Q: What does r²SCAN+rVV10 give for a surface Hf atom (bonded to 5 O, and to F of the adsorbate; 1.2 Å below the adsorbate-free surface's top heavy atom) beside reacted XeF2 (split into Xe (with no bond to the surface) and 2 × F (on Hf)) on hydroxylated monoclinic HfO2(001), with 7.6 bridging OH per nm² (coverage 0.95 per nm²) (remark: other products may be lower)?
A: The distance from Hf to its nearest bonded O neighbour is 2.03 Å, the length of the longest hafnium–oxygen bond is 2.17 Å and the interatomic distance of the Hf-F bond (substrate to adsorbate) is 1.99 Å.